Calculated properties

crystal & theory & remark & adsorption Gibbs free energy ΔG$_{ads}$(T, p) at T = 200 °C and p = 10 Pa, harmonic approximation [eV] & adsorption Gibbs free energy ΔG$_{ads}$(T, p) at T = 300 °C and p = 10 Pa, harmonic approximation [eV] & adsorption Gibbs free energy ΔG$_{ads}$(T, p) at T = 400 °C and p = 10 Pa, harmonic approximation [eV] \\
\hline
HCHO adsorbed on Hf/N-terminated HfN(100) & RPBE//rev-vdW-DF2 & the same calculation in rev-vdW-DF2 missed its lab check on binding energies; the program warned about an electronic state & -0.60 & -0.35 & -0.10 \\
C2H4 adsorbed on Mo(111) & r2SCAN+rVV10//rev-vdW-DF2 & the same calculation in rev-vdW-DF2 missed its lab check on binding energies & -0.62 & -0.37 & -0.13 \\
HCN adsorbate on Si-terminated RhSi(011) with the MnP structure (lattice axes b < a < c) & rev-vdW-DF2 & this method missed its lab check on binding energies & 0.18 & 0.43 & 0.68 \\
N$_2$ on the mixed aluminum/scandium-terminated Al$_3$Sc (111) surface & rev-vdW-DF2 & this method missed its lab check on binding energies & 0.33 & 0.59 & 0.84 \\
CH$_3$CHCH$_2$ adsorbed on the Ru(10$\bar{1}$5) surface & RPBE//rev-vdW-DF2 & the same calculation in rev-vdW-DF2 missed its lab check on binding energies & 0.30 & 0.55 & 0.80 \\
SiHBr$_3$ adsorbed on the W(110) surface & optB88-vdW//rev-vdW-DF2 & the same calculation in rev-vdW-DF2 missed its lab check on binding energies; some starts fell apart, so it may be short-lived & 0.34 & 0.59 & 0.84 \\
CH2CO adsorbed on Rh(211) & r2SCAN+rVV10//rev-vdW-DF2 & the same calculation in rev-vdW-DF2 missed its lab check on binding energies; the slab's lower magnetic state isn't used & -1.10 & -0.82 & -0.54 \\
AlH(CH3)2 adsorbed on Al-terminated Al3Ta(110) & r2SCAN+rVV10//rev-vdW-DF2 & the same calculation in rev-vdW-DF2 missed its lab check on binding energies & -0.54 & -0.25 & 0.03 \\
Al(CH3CH(CH2)CH3)2(CH3CH(CH3)O) adsorbed on Al-terminated Al3Ti(110) & r2SCAN+rVV10//rev-vdW-DF2 & the same calculation in rev-vdW-DF2 missed its lab check on binding energies; some starts fell apart, so it may be short-lived & -0.61 & -0.31 & -0.01 \\
CH$_3$NH$_2$ adsorbed on the Ir(111) surface & r2SCAN+rVV10//rev-vdW-DF2 & the same calculation in rev-vdW-DF2 missed its lab check on binding energies & -0.43 & -0.18 & 0.07 \\
SiH$_3$N(CH$_3$)$_2$ adsorbate on CoSi$_2$(111), Si-terminated & r2SCAN+rVV10//rev-vdW-DF2 & the same calculation in rev-vdW-DF2 missed its lab check on binding energies & 0.27 & 0.55 & 0.82 \\
SiBr$_3$Cl on the Mo/Si-terminated (110) surface of tetragonal MoSi$_2$ & r2SCAN+rVV10//rev-vdW-DF2 & the same calculation in rev-vdW-DF2 missed its lab check on binding energies & -1.01 & -0.75 & -0.50 \\
SiI$_2$(CH$_3$)$_2$ adsorbed on the Cu(111) surface & optB88-vdW//rev-vdW-DF2 & the same calculation in rev-vdW-DF2 missed its lab check on binding energies & 0.44 & 0.69 & 0.95 \\
SiF$_3$I adsorbate on IrSi(011) with Si termination, indexed with axes b < a < c & r2SCAN+rVV10//rev-vdW-DF2 & the same calculation in rev-vdW-DF2 missed its lab check on binding energies & 0.71 & 0.95 & 1.19 \\
HCl on the Al-terminated (001) surface of θ-phase CuAl$_2$ & rev-vdW-DF2 & this method missed its lab check on binding energies; some starts fell apart, so it may be short-lived & 0.73 & 0.93 & 1.12 \\
CoI$_2$ on the mixed cobalt/silicon-terminated CoSi (100) surface & optB88-vdW//rev-vdW-DF2 & the same calculation in rev-vdW-DF2 missed its lab check on binding energies & -2.92 & -2.64 & -2.35 \\